Calculated properties

Within rev-vdW-DF2//r2SCAN+rVV10, the etch step *TaCl + *Cl → TaCl2(g) (the Ta is an adatom, and takes Cl from the terrace) on Ta(110) with 0.8 Cl per nm² on its terrace (1.23 nm² cell) (remark: not checked against measurements; a higher saddle may lie on the way; its electronic state is in doubt; the open-shell product is less sure) is found to have an overall barrier including desorption (largest rise from any state to a later one) of 5.79 eV.
Within DD-PBE0 on HSE06 geometries, Ti on Y's site in cubic Y2O3 in Ia-3 (charge 0, spin 1/2, on the Y site with 6 O at a mean 2.28 Å, about S6 symmetry, nucleus: Ti with 6 O at 2.14 to 2.16 Å, part of the defect and with the most spin) is found to have a net spin within the atom's Voronoi cell of 0.921 electrons.
the reaction SiCl3CH3* → SiCl2CH3* + Cl* on Si/Ti-terminated Ti5Si3(0001) was studied in rev-vdW-DF2 (remark: not checked against measurements; the program warned about an electronic state), where its reaction energy with each species adsorbed separately equals -3.42 eV.
Within DD-PBE0 on HSE06 geometries, Co on the Si site (Co_Si) in disilicon dinitride oxide in Cmc2_1 (charge 0, spin 5/2, about C1 symmetry, nucleus: Si with 1 O at 1.62 Å and 3 N at 1.71 to 1.73 Å, 3.06 Å from the atom with the most spin) is found to have a net spin within the atom's Voronoi cell of 0.015 electrons.
Within rev-vdW-DF2, the SiCl3–Cl bond-breaking step SiCl4* → SiCl3* + Cl* on Si-terminated t-MoSi2(112) with 1.8 C6H6 nm⁻² preadsorbed (supercell area of 1.65 nm²) (remark: this method missed its lab check on clean surfaces' barriers) is found to have an intrinsic activation energy of the surface step, from the adsorbed reactant of 0.66 eV and a transition-state energy relative to the gas-phase reactant of 0.11 eV.
A Ga atom (bonded to 4 O; 2.88 Å from the defect) at interstitial H (charge -1; as H on metal; nearest metals Ga at 1.6 Å, Ga at 2.5 Å, Ga at 2.9 Å, Ga at 3.0 Å and Ga at 3.2 Å) in amorphous Ga-Zn mixed oxide with a molar Ga-to-Zn ratio of 2:1 was studied in r2SCAN meta-GGA (remark: not checked against measurements; a learned potential made the glass; usually not the lowest form at this charge; without the cell's charged background, about 0.2 eV higher per unit of positive charge; with the core hole its sign may differ), where its initial-state Ga 1s core-level binding energy shift relative to the Ga average in the defect-free film equals 0.24 eV and its initial-state gallium 1s core-electron binding energy minus that of the same atom without the defect equals -0.25 eV.
V_Ga near the Al2O3/In0.5Ga0.5As(001) interface with As termination (5.4 Å from interface 1 toward the In0.5Ga0.5As bulk, top As-terminated (001) In0.5Ga0.5As/Al2O3 boundary, bonds to 4 As) was studied in r2SCAN meta-GGA (remark: one site in one model; the defect moves or rebonds away from this site; not converged with the cell's size; the same calculation in HSE06 missed its lab check), where its defect effective U parameter centered on charge state +1 equals 1.07 eV, its defect effective U parameter centered on charge state 0 equals -0.38 eV and its defect effective U parameter centered on charge state -1 equals 0.08 eV.
An O atom (bonded to 4 Ga; 3.72 Å from the defect) at interstitial H (charge +1; as a hydroxyl; nearest metals Ga at 2.5 Å, Ga at 2.5 Å, Ga at 2.6 Å, Ga at 2.8 Å and Ga at 2.8 Å) in am-Ga2O3 was studied in LAK on r2SCAN geometries (remark: such values missed their lab check; a learned potential made the glass), where its C_Q (e²qQ/h) of ¹⁷O equals -3.10 MHz.
Al(CH3)2Cl on CH3-covered, Al-terminated RuAl(100) (CH3 coverage 6.5 nm⁻²) (supercell area of 1.07 nm²) was studied in optB88-vdW//rev-vdW-DF2 (remark: the same calculation in rev-vdW-DF2 missed its lab check on clean surfaces; an adsorbed state may be short-lived), where its energy of adsorption (negative = exothermic) equals -0.62 eV.
A Fe substitutional (Fe_W) in wolfram in Pm-3n (most favorable crystallographically distinct site) was studied in r2SCAN meta-GGA, where its partial charge on iron from Bader analysis equals -0.15 e, its magnetic moment on the Fe atom equals 2.47 Bohr magnetons, its defect relaxation volume equals -4.7 Å³ and its minimum Fe-W distance equals 2.79 Å.
Within ωB97X-D3(BJ), the transition state of the gas-phase protolysis Mo(N(CH3)2)4 + (CH3)2NNH2 → Mo(CH3N(CH3)NH)(N(CH3)2)3 + HN(CH3)2 (on the singlet potential energy surface) is found to have a r_H–N (forming bond) of 1.22 Å and a Mayer's bond order for the nascent hydrogen-nitrogen bond of 0.53.
the aqueous cleavage of the Si-Si bond of Si(OH)F-Si on an edge of a ten-atom cage cut from silicon and capped with H, as on a (100) face (a cluster model of silicon) by acid hydrolysis with H3O⁺ (explicit solvation by 3 further H2O, 1 mol dm⁻³ etchant, by an associative mechanism) was studied in PBE0-D3(BJ)/SMD//B3LYP-D4 (remark: this method missed its lab check; the change with temperature is unreliable; probably too high, as the hydronium must stay beside the bond), where its log10 of the reaction rate per bond in 1/s from the Eyring equation at 80 °C with 1 M etchant equals -6.9 and its log10 of the reaction rate per bond in 1/s from the Eyring equation at 160 °C with 1 M etchant equals -5.3.
Within r2SCAN+rVV10, one Xe atom in TiSi2O6 in non-crystalline form (at one cell's bottleneck, in a ring of 3 Ti, 6 Si and 9 O atoms, centred 1.66 Å from the nearest atom of the undisturbed glass, closest contact Xe to Ti 2.81 Å, at the transition state) (remark: a learned potential made the glass) is found to have a Bader atomic charge Q(Xe) of 0.10 e, a max. glass-atom displacement of 1.58 Å and a host strain energy of 1.77 eV.
Within RPBE, B diffusion along the coincidence interface of Rh(111) with TiN(001) (16:11 supercell match, relative rotation 4.3°, with the strain (2.4% and -0.8%) applied to TiN) (remark: the same calculation in r2SCAN missed its lab check; an idealized interface) is found to have an activation energy Q for diffusion parallel to [-101], incl. any defect formation of 1.85 eV, an activation energy Q for diffusion parallel to [1-21], incl. any defect formation of 1.85 eV, an activation energy in the easiest direction minus the bulk value of -0.20 eV and a segregation-corrected activation energy difference, Q_gb + E_seg − Q_bulk (easiest direction) of -1.23 eV.
a rearranged form of bare C54-TiSi2(001), after adsorbing 7.7 F per nm² (1.57 nm² cell) was studied in r2SCAN+rVV10 (remark: a rebuilt layer, which a real surface needn't reach), where its initial mean Bader charge of surface Si later bonded to 3 added F equals -0.29 e, its final-state mean Bader charge of surface silicon bonded to 3 added F equals 1.95 e, its starting mean length of the surviving Si–Si back bonds at surface Si to which 3 added F will be bonded equals 2.378 Å and its d_bb(Si–Si), mean over intact back bonds, after modification, surface Si bonded to 3 added F equals 2.317 Å.
An O atom (in a molecule with no bond to the surface; bonded to C and Si; one of 4 alike) of intact adsorbed Si(OEt)4 on (0001) surface of β-Si3N4 with NH2 and NH coverages of 6.0 and 6.0 nm⁻² (coverage = 0.67/nm2) was studied in r2SCAN ΔSCF on r2SCAN+rVV10 geometries (remark: not checked against measurements), where its shift in oxygen 1s binding energy from that of oxygen bonded to carbon and silicon in tetraethoxysilane vapour equals -0.51 eV, its initial-state part of the O 1s shift (relative to O bonded to C and Si in gaseous Si(OEt)4) equals 0.14 eV and its final-state (screening) part of the O 1s shift (relative to O bonded to C and Si in gaseous Si(OEt)4) equals -0.65 eV.
hfac ligand transfer from SiH3OC(CF3)(CHC(CF3)(O))* to the Ir(111) surface to give SiH3* (hfac: hexafluoroacetylacetonate) was studied in harmonic transition-state theory on RPBE//rev-vdW-DF2 (remark: the path may rise further; it probably has a faster way to split; only an estimate, as no saddle converged; further bonds break past the saddle; the reactant is unbound in this method, so this means little), where its lg(k_fwd/s⁻¹) at 200 °C equals 7.7, its lg(k_fwd/s⁻¹) at 300 °C equals 8.5 and its lg(k_fwd/s⁻¹) at 400 °C equals 9.0.
InAlP2 (P-4m2) with Be on 3.12% of the Al sites (3.4×10²⁰ cm⁻³) (ordered alloy, periodic array of neutral dopants, at the undoped r2SCAN lattice, no spin-orbit coupling) was studied in TASK on r2SCAN geometries (remark: the same calculation in HSE06 missed its lab check), where its hole optical mass equals 0.582 m0 and its unscreened plasma energy ħω_p equals 0.897 eV.
Within PBEsol ΔSCF on r2SCAN+rVV10 geometries, an O atom (in OH; bonded to H, and to Si of the surface; donating an H bond to O; one of 2 alike) of reacted H2O2 (split into 2 × OH (on Si)) on Si(110), with one H on each top Si atom (coverage 0.80 per nm²) (remark: other products may be lower) is found to have an O 1s core ionization energy (relative to the vacuum level of the surface with no adsorbate, calibrated using one experimental peak) of 536.38 eV.
One impact of a neutral 25 eV Br atom on fluorinated m-HfO2(-111) (18.3 F/nm²) (θ = 0° from the surface normal, impact parameter b = 1.14 Å (F, height 1.0 Å) and 1.30 Å (Hf, depth 0.5 Å), T_slab = 0 K, depth = 0 at the topmost host atom, negative above) was studied in r2SCAN molecular dynamics (remark: one trajectory, not a mean), where its projectile depth at 1.2 fs equals -4.19 Å, its projectile depth at 9.3 fs equals -3.56 Å, its projectile depth at 17.4 fs equals -2.93 Å, its projectile depth at 25.6 fs equals -2.30 Å, its projectile depth at 34.7 fs equals -1.68 Å and its projectile depth at 45.1 fs equals -1.07 Å.
polar orthorhombic (Pca21) Hf0.5Zr0.5O2 with Lu on 6.25% of the cation sites and compensating vacancies on 1.56% of the O sites (clamped to the polar phase's (111) plane at 0% biaxial strain, in its own lowest orientation, one quasi-random Hf15Zr15Lu2O63 cell) was studied in DFT-LDA (remark: not checked against measurements), where its energy relative to the polar orthorhombic Pca2_1 film equals 0.0 meV per formula unit.
An In atom (neighbours O at 2.04, 2.10, 2.21, 2.21 and 2.27 Å; nearest metal Ga at 3.01 Å) in non-crystalline In–Ga–Zn oxide with [In]:[Ga]:[Zn] = 3:2:1 (non-defective cell, melt-quench realization 7) was studied in LAK ΔSCF on r2SCAN geometries (remark: not checked against measurements; a learned potential made the glass), where its In 3d core-level binding energy shift relative to the In average in the defect-free film equals 0.48 eV.
Within rev-vdW-DF2, solid In2(C5H9O2)2(C4H9)4 (C5H9O2 has SMILES [O-]CC1CCCO1, C4H9 has SMILES [CH2-]C(C)C) (molecular crystal, space group P-1, 1 formula unit per primitive cell, hypothetical packing copied from the Al analogue) is found to have a ρ of 1.459 g/cm^3 and a lowest optical phonon frequency at q = 0 of 27 cm^-1.
Rh on Mg's site in MgO in Fm-3m (charge -1, spin 1, about Oh symmetry, nucleus: Rh with 6 O at 2.28 Å, part of the defect and with the most spin) was studied in HSE06 hybrid DFT (remark: transition-metal guests' couplings missed their lab check; the orbital term is left out, and may be large), where its smallest-magnitude principal value of the ¹⁰³Rh hyperfine tensor equals 70.2 MHz, its intermediate-magnitude principal value of the ¹⁰³Rh hyperfine tensor equals 70.2 MHz, its largest-magnitude principal value of the ¹⁰³Rh hyperfine tensor equals 70.2 MHz and its core-polarisation contribution to the isotropic ¹⁰³Rh hyperfine constant equals 16.2 MHz.
Within r2SCAN on r2SCAN+rVV10 geometries, an O atom (in O3Ru; bonded to Ru, and to Si of the surface) of reacted RuO4 (split into O2Ru (on Ge and Si), O (on Ge and Si) and O (on Si)) on Si0.5Ge0.5(100)-(2×1) slab whose dimer atoms each carry one Cl (coverage = 0.82/nm2) (remark: one random arrangement of the alloy; other products may be lower) is found to have a Bader effective charge of oxygen in the ground state of -1.29 e, a Bader charge on O in the core-hole state, including the charge of the hole of -0.81 e and a core-hole-induced increase in the adsorbate's Bader electron count (overestimates CT) of 0.44.
P21/c-phase Hf0.5Zr0.5O2 with 12.5% of the cation sites taken by Gd and 6.25% of the anion sites taken by F (fully relaxed, single Hf14Zr14Gd4O60F4 SQS) was studied in r2SCAN meta-GGA, where its direction-averaged clamped-strain static permittivity equals 18.3, its smallest eigenvalue of the static ε_r tensor at zero strain change equals 15.5, its intermediate principal value of the clamped static dielectric tensor equals 19.2 and its highest principal component of the static clamped-strain permittivity equals 20.2.
Within r2SCAN meta-GGA, an In atom (bonded to 4 O; to 5 O without the defect; 2.34 Å from the defect) at an O vacancy (charge +2; the missing O was bonded to 4 In; nearest metals In at 2.0 Å, In at 2.2 Å, In at 2.3 Å, In at 2.3 Å and Ga at 3.4 Å) in non-crystalline In–Ga–Zn oxide with [In]:[Ga]:[Zn] = 10:1:1 (remark: not checked against measurements; a learned potential made the glass; without the cell's charged background, about 0.2 eV higher per unit of positive charge; with the core hole its sign may differ) is found to have an initial-state In 1s core-level binding energy shift relative to the In average in the defect-free film of 0.22 eV and an initial-state indium 1s core-electron binding energy minus that of the same atom without the defect of 0.11 eV.
Within transition-state theory on PBEsol, a single Sn adatom at a B step (with a triangular microfacet) of Hf(0001) (remark: the same calculation in r2SCAN+rVV10 missed its lab check on barriers) is found to have a Γ_hop per path on the terrace at 25 °C of 2.3e+08 s⁻¹, a Γ_hop per path on the terrace at 100 °C of 1.4e+09 s⁻¹, a Γ_hop per path on the terrace at 250 °C of 1.1e+10 s⁻¹ and a Γ_hop per path on the terrace at 400 °C of 3.5e+10 s⁻¹.
the reactant complex of the gas-phase ligand exchange TiH(N(CH3)2)2Cl + SiH4 → TiH2(N(CH3)2)2 + SiH3Cl (calculated as a singlet) was studied in ωB97M-V//ωB97X-D3(BJ) (remark: not checked against measurements), where its ΔH_298 with respect to the isolated reactants equals -5.0 kJ/mol.
an additional H atom in a-Ta4N (average over structural realizations, tunnelling omitted) was studied in r2SCAN + harmonic transition-state theory (remark: not checked against measurements; for H in metallic glasses such barriers are mostly above the measured ones; a learned potential made the glass; may be off by several orders of magnitude), where its base-10 logarithm of the diffusivity in m²/s at 25 °C equals -18.2, its base-10 logarithm of the diffusivity in m²/s at 100 °C equals -15.8 and its base-10 logarithm of the diffusivity in m²/s at 400 °C equals -11.7.
the pre-reactive complex for the protonolysis reaction Nb(CH3O)3F2 + CH3OH → Nb(CH3O)4F + HF in the gas phase (calculated as a singlet) was studied in ωB97X-D3(BJ), where its r(H–F) for the bond made in the reaction equals 2.12 Å and its H-F MBO (bond formed on reaction) equals 0.00.
Within r2SCAN+rVV10, tetragonal (P42/nmc) Hf0.75Zr0.25O2 doped with 6.25 at.% Ti (cation basis) (fully relaxed, single Hf23Zr7Ti2O64 SQS) (remark: not checked against measurements) is found to have a shortest lattice parameter of the pseudocubic cell of 5.051 Å, a median of the three pseudocubic lattice parameters of 5.052 Å and a longest pseudocubic lattice constant of 5.195 Å.